Simulation summary

| crystal | space group | theory | calculated smallest direct gap [eV] | experiment |
|---|---|---|---|---|
| chromium trioxide | Ama2, no. 40 | DFT-HSE06 | 3.231 | optical gap 2.0 eV |